According to HSE06, a substitutional Se impurity at the Si site neighboring a Si vacancy in 3C-SiC (in the lowest form on its migration path) (remark: not checked against measurements) has a defect relaxation volume in charge state +1 at E_F = E_VBM of -5.9 Å³ and a relaxation volume of the defect with charge +1, electron chemical potential at the CBM of -6.3 Å³. According to r²SCAN+rVV10, HCl/a-HfO₂ at 6.7 HCl adsorbed per nm², with 6.7 OH per nm² before adsorption (1.20 nm² cell) (remark: a rebuilt layer, which a real surface needn't reach; one patch of a glass that a learned potential made) has a broken backbonds per supercell of 5. According to PBEsol ΔSCF on r²SCAN+rVV10 geometries, a surface W atom (bonded to H and 10 W; level with the adsorbate-free surface's top heavy atom; one of 2 alike) beside the adsorbed product of the step OH* → O* + H* (earlier: OH is adsorbed alone) on clean W(110) surface (coverage 0.88 per nm²) (remark: its lab check passed, but had no case like this; the product may have lower forms) has a BE(W 4f7/2) relative to the Fermi edge with single-line experimental calibration of 31.16 eV and a ΔBE(W 4f7/2) vs. the substrate peak of -0.23 eV. At the rev-vdW-DF2 level, CH₃OH(ads) → CH₃O(ads) + H(ads) on Ru(0001) at a CO precoverage of 9.8 nm⁻² (1.02 nm² cell) (remark: this method missed its lab check on clean surfaces' barriers; the barrier may be too high, as the path starts above the reactants' lowest state) shows a forward barrier E_a,fwd, referenced to the adsorbed reactant of 1.08 eV, a reverse activation energy relative to the separately adsorbed products of 1.48 eV and a TS energy shift, covered minus clean surface, gas-referenced of 0.04 eV.